formula; system; functional; remark; result
clean (111) facet of Cu; "reaction AlHMe2 → AlMe2* + H* (AlHMe2 = hydridodimethylaluminium) at a full inhibitor layer of butanethiol (bound by BuSH → C4H9S* + ½ H2; 6.1 per nm²), less one molecule per cell,, 1.48 nm² surface unit cell"; r2SCAN+rVV10; -; "reacting Al-H distance at the transition state 1.98 Å; reacting Al-Cu distance at the transition state 3.26 Å; reacting H-Cu distance at the transition state 1.68 Å"
methylated a-SiO2 slab modeling SiOCH, bearing 2.8 Si-CH3 groups and 1.4 OH groups per nm²; reaction O-H* + Co(iPr-amd)2 → O-Co(iPr-amd)* + HiPr-amd (Co(iPr-amd)2 = bis(N,N'-diisopropylacetamidinato)cobalt), 1.45 nm² surface unit cell; rev-vdW-DF2//r2SCAN+rVV10; "r2SCAN+rVV10 missed its lab check on barriers; one patch of a glass that a learned potential made; the slab may have a lower form"; "activation energy from the adsorbed state 0.30 eV; apparent activation energy relative to the separated reactants -0.73 eV"